DFT results

compound & case & functional & remark & intrinsic activation energy (relative to the adsorbed reactant) [eV] & apparent activation barrier relative to the separated reactants [eV] & activation energy of the reverse reaction [eV] \\
\hline
hydroxylated low-cristobalite SiO$_2$(101) with 4.9 non-geminal silanols per nm² & etch step (*NH)(*O)2SiF + CH3F(g) → (*O)2SiF2···*NH(CH3) (CH3F adding across the Si-N back bond; NH in place of one of the site's O neighbours), surface unit cell of 1.63 nm² & RPBE//r2SCAN+rVV10 & r2SCAN+rVV10 missed its lab check on barriers & 2.78 & 2.80 & 2.39 \\